DFT results

Q: What does r2SCAN+rVV10 give for the band of the antisymmetric C-H stretch of CH3 bonded to Si (6 modes per cell) at the reacting site before the step O-SiMe3* + BCl3 → O-BCl2* + SiMe3Cl (earlier: SiMe3(NMe2) binds at O-H and loses NMe2 as HNMe2) on Q³ α-cristobalite SiO2(101) surface (4.9 SiOH nm⁻²) (cell area 1.6 nm²)?
A: The average bond length for the stretching mode is 1.095 Å and the longitudinal Cartesian force constant between the bonded atoms is 30.0 eV/Å².

Task: estimate the LC-ωPBE-D3(BJ)/SMD//B3LYP-D4 with no outer waters result for the aqueous equilibrium [Ba(H2O)9]²⁺ + C6H4O2²⁻ ⇌ [Ba(C6H4O2)(H2O)6] + 3 H2O (ligand, in any protonation state: catecholate) (remark: the same calculation in ωB97M-V/SMD missed its lab check; the method's mean absolute error on like measurements is 10.4 log units).
Answer: log10 of the stability constant at 25 °C 12.7